{"compound": "[Ir(C2H7NO)(H2O)4]³⁺(aq)", "system": "octahedral, singlet, ligand bound by 1 alcohol OH and 1 amine N, protonated at coordinated alcohol O; ligand, in any protonation state: ethanolamine", "method": "B3LYP-D4/C-PCM with no outer waters", "r(Ir–N_amine) [angstrom]": 2.050, "Ir–OH_alcohol distance to the ligand [angstrom]": 2.058, "shortest Ir–Ow bond distance [angstrom]": 2.065, "longest Ir–water bond distance [angstrom]": 2.113}